formula & space group & method & remark & heat of formation [eV/atom] & expt. \\
\hline
tetragonal ZrIn2Ga & I4/mmm & PET-OMat-S (machine-learned potential) & - & -0.3 & - \\
monoclinic Tl2In3Br3I2 & C2/m & DFT-LDA & - & -0.8 & - \\
monoclinic PtNiSe4 & P2/m & r2SCAN+D3(BJ) & - & -0.4 & - \\
Sc3GaO & Pm-3m & SevenNet-l3i5 (machine-learned potential) & - & -1.7 & - \\
scheelite-type YVO4 & - & DFT-LDA & - & -3.3 & - \\
Ta2NbMoP4 & P3m1 & r2SCAN meta-GGA & - & -0.9 & - \\
CuIn & P63/mmc & WC & - & 0.1 & - \\
rhombohedral In3Ga2B2P7 & R3m & r2SCAN meta-GGA & - & -0.1 & - \\
orthorhombic LaZrNi2 & Amm2 & MACE-MPA-0 (machine-learned potential) & - & -0.3 & - \\
tetragonal SnSi9 & I-4 & DFT-LDA & doubtful: it includes the strain energy of another functional's geometry & 0.0 & - \\
tetragonal Mg6AlIn & P4/mmm & PET-OMat-S (machine-learned potential) & - & 0.0 & - \\
cubic PtPd6Au & Fm-3m & DFT (PBEsol) & - & 0.0 & - \\
rhombohedral Cs2HfBr6 & R-3m & PET-MAD-S 1.6 (machine-learned potential) & - & -2.1 & Cs2HfBr6 (Fm-3m): formation enthalpy -1793 kJ/mol (298 K) \\
Ta2Ru & P4/mmm & HSE06 hybrid DFT & - & -0.4 & - \\
orthorhombic Sc3Ru2Ni & Cmmm & r2SCAN+rVV10 & - & -0.6 & - \\
orthorhombic BeHg3Se2Te2 & Cmm2 & DFT (PBEsol) & - & -0.2 & - \\
Zr3Cu4Ga2 & P-62m & DFT-LDA & - & -0.4 & - \\
orthorhombic AgSbSe & Pmn21 & DFT (PBEsol) & - & 0.0 & - \\
YIr2B2 & Fddd & r2SCAN+SOC & - & -0.8 & - \\
triclinic Rb2Na2ZrS3Se & P1 & vdW-DF3-opt1 & - & -1.4 & - \\
tetragonal ScHfGa6 & P4/mmm & SOGGA & - & -0.5 & - \\
monoclinic Na2Hf3ZrN6 & Cm & MACE-MPA-0 (machine-learned potential) & - & -1.5 & - \\
orthorhombic Ba2Zn4Al2SiGe & Amm2 & HSE06 hybrid DFT & - & -0.3 & - \\
monoclinic AlSb3S2Se4 & Cm & DFT (PBEsol) & - & -0.3 & - \\